## amorphous InGaZnO4 of low density (4.75 g/cm³), O atom (neighbours Ga at 1.89 Å (which has 5 O), Zn at 1.97 Å (4 O), In at 2.04 Å (5 O)), defect-free, quenched sample 7
r²SCAN ΔSCF results
remark: not checked against measurements; a learned potential made the glass
O 1s core-level binding energy shift relative to the O average in the defect-free film: -0.32 eV